Computed values

r2SCAN+U run on CoCrSbO₆ (space group P4₂nm), 300 K finished: phonon frequency at which cumulative κ_lat reaches 50% of the total = 98 1/cm, phonon frequency at which cumulative κ_lat reaches 90% of the total = 246 1/cm
DFT (r2SCAN) run on AuAlS₂ (space group R3̄m), 600 K finished: phonon frequency at which cumulative κ_lat reaches 50% of the total = 82 1/cm, phonon frequency at which cumulative κ_lat reaches 90% of the total = 222 1/cm
r2SCAN+rVV10 run on WMo3S8 (space group P-6m2), at 300 K finished: phonon frequency at which cumulative κ_lat reaches 50% of the total = 108 1/cm, phonon frequency at which cumulative κ_lat reaches 90% of the total = 159 1/cm
DFT (r2SCAN) run on BaC2O2N2 (space group R-3c), at 300 K finished: phonon frequency at which cumulative κ_lat reaches 50% of the total = 42 1/cm, phonon frequency at which cumulative κ_lat reaches 90% of the total = 103 1/cm
DFT (r2SCAN) run on SrSnS3 (space group Pnma), at 300 K finished: phonon frequency at which cumulative κ_lat reaches 50% of the total = 47 1/cm, phonon frequency at which cumulative κ_lat reaches 90% of the total = 131 1/cm
r2SCAN+U run on AgCr₃O₈ (space group C2/m), 600 K finished: phonon frequency at which cumulative κ_lat reaches 50% of the total = 74 1/cm, phonon frequency at which cumulative κ_lat reaches 90% of the total = 337 1/cm
r2SCAN+U run on NiSeO₄ (space group Cmcm), 300 K finished: phonon frequency at which cumulative κ_lat reaches 50% of the total = 77 1/cm, phonon frequency at which cumulative κ_lat reaches 90% of the total = 186 1/cm
r2SCAN+rVV10 run on AlPSe4 (space group I222), at 300 K finished: phonon frequency at which cumulative κ_lat reaches 50% of the total = 64 1/cm, phonon frequency at which cumulative κ_lat reaches 90% of the total = 180 1/cm
DFT (r2SCAN) run on BaMnO2Se (space group Cmcm), at 300 K finished: phonon frequency at which cumulative κ_lat reaches 50% of the total = 74 1/cm, phonon frequency at which cumulative κ_lat reaches 90% of the total = 288 1/cm
r2SCAN+rVV10 run on MnAsSe₄ (space group C2/m), 600 K finished: phonon frequency at which cumulative κ_lat reaches 50% of the total = 55 1/cm, phonon frequency at which cumulative κ_lat reaches 90% of the total = 113 1/cm
r2SCAN+rVV10 run on Ta₂Se (space group P4/nmm), 300 K finished: phonon frequency at which cumulative κ_lat reaches 50% of the total = 74 1/cm, phonon frequency at which cumulative κ_lat reaches 90% of the total = 149 1/cm
DFT (r2SCAN) run on BaGd2O4 (space group Fd-3m), at 600 K finished: phonon frequency at which cumulative κ_lat reaches 50% of the total = 39 1/cm, phonon frequency at which cumulative κ_lat reaches 90% of the total = 110 1/cm